First-principles data

LaAlSi in I4₁md, neutral aluminum on the lanthanum site (AlLa), supercell size: 30 atoms, reference: pure elements by PBEsol+D3(BJ) (remark: doubtful: it includes the strain energy of another functional's geometry) => formation energy E_f 4.4 eV
GeSi5C6 in P3m1, neutral Si vacancy (site 3 of 5), 48-atom cell, from the pure elements by PBEsol+D3(BJ) (remark: doubtful: it includes the strain energy of another functional's geometry) => formation energy E_f 7.5 eV
Ga₂BAl₃N₆ in P31m, neutral oxygen in an interstitial position (Oᵢ), supercell size: 36 atoms, reference: pure elements by DFT (PBE) (remark: doubtful: it includes the strain energy of another functional's geometry) => formation energy E_f 1.8 eV
rutile stannic oxide in P4₂/mnm, neutral hydrogen in an interstitial position (Hᵢ), 24-atom cell, Sn-rich growth conditions by DFT (PBEsol) => formation energy E_f 0.4 eV
Zn₂SSe in P3m1, neutral zinc self-interstitial (Znᵢ), supercell size: 36 atoms, reference: pure elements by PET-OMat-S (machine-learned potential) => formation energy E_f 2.6 eV
Nb₃C₂I in P3̄m1, neutral boron in an interstitial position (Bᵢ), supercell size: 24 atoms, reference: pure elements by DFT-LDA (remark: doubtful: it includes the strain energy of another functional's geometry) => formation energy E_f 2.0 eV
NaCuSe in P4/nmm, neutral Na vacancy, 24-atom cell, from the pure elements by DFT (PBEsol) => formation energy E_f 1.3 eV
niobium dioxide in I4₁/a, neutral hydrogen in an interstitial position (Hᵢ), 24-atom cell, O-rich growth conditions by MACE-MPA-0 (machine-learned potential) => formation energy E_f 0.6 eV
PtSSe in C2/m, neutral sulfur vacancy defect (VS), supercell size: 36 atoms, reference: pure elements by rev-vdW-DF2 (remark: doubtful: it includes the strain energy of another functional's geometry) => formation energy E_f 2.4 eV
Ga₂PAs in Cm, neutral arsenic vacancy defect (VAs) (site 1 of 2), supercell size: 32 atoms, reference: pure elements by DFT (PBE) => formation energy E_f 3.2 eV
MgCdZnTe₃ in P3m1, neutral cadmium on the tellurium site (CdTe) (next to 3 Mg and 1 Zn), supercell size: 24 atoms, reference: pure elements by DFT-LDA (remark: doubtful: it includes the strain energy of another functional's geometry) => formation energy E_f 3.8 eV
TiSnS₄ in P2/m, neutral sulfur on the tin site (SSn), supercell size: 24 atoms, reference: pure elements by PBE+D3(BJ) => formation energy E_f 2.0 eV
Hf₃Zr₂N₅ in R3̄m, neutral nitrogen vacancy defect (VN) (next to 6 Zr), supercell size: 30 atoms, reference: pure elements by SevenNet-0 (machine-learned potential) => formation energy E_f 3.0 eV
rock-salt tin monophosphide in Fm3̄m, neutral phosphorus on the tin site (PSn), 32-atom cell, P-rich growth conditions by PET-MAD-S 1.6 (machine-learned potential) => formation energy E_f 0.3 eV
NbGe2 in P3212, neutral Ge-on-Nb antisite, 27-atom cell, Ge-rich by DFT (PBEsol) => formation energy E_f 2.1 eV
CdZn₃S₄ in P4̄3m, neutral cadmium on the zinc site (CdZn), supercell size: 32 atoms, reference: pure elements by DFT (PBE) => formation energy E_f 0.4 eV
cubic Laves phase SrPd2 in Fd-3m, neutral N interstitial, 24-atom cell, Pd-rich by DFT (r2SCAN) (remark: doubtful: it includes the strain energy of another functional's geometry) => formation energy E_f 1.2 eV
tetragonal silicon disulfide in I4̄2d, neutral sulfur vacancy defect (VS), 30-atom cell, Si-rich growth conditions by PBE+D3 (remark: doubtful: it includes the strain energy of another functional's geometry) => formation energy E_f 1.4 eV
Ba₂Zr₂N₃F₃ in P4̄m2, neutral nitrogen vacancy defect (VN) (6-fold site), supercell size: 30 atoms, reference: pure elements by DFT (PBE) => formation energy E_f 4.3 eV
GaAl₇N₈ in Cm, neutral nitrogen vacancy defect (VN) (site 8 of 8), supercell size: 32 atoms, reference: pure elements by DFT-LDA => formation energy E_f 6.3 eV
ScInSiGeO7 in P1, neutral O interstitial, 33-atom cell, from the pure elements by DFT (PBE) => formation energy E_f 1.6 eV
B2NP in R3m, neutral B vacancy (next to 3 N and 1 P), 28-atom cell, from the pure elements by PET-OMat-S (machine-learned potential) => formation energy E_f 1.2 eV
Al₄P₂AsSb in P1, neutral phosphorus vacancy defect (VP) (site 2 of 2), supercell size: 32 atoms, reference: pure elements by DFT (PBE) => formation energy E_f 3.9 eV
B1 cadmium selenide, neutral cadmium vacancy defect (VCd), 32-atom cell, Cd-rich growth conditions by PET-OMAD-S (machine-learned potential) (remark: doubtful) => formation energy E_f 1.8 eV